First-principles data

Ag2AuCu2 (space group Cm) / optB88-vdW (remark: doubtful: it includes the strain energy of another functional's geometry) / energy of mixing from Au3Cu2 and Ag3Cu2 in the C2/m structure: -22.55 meV/atom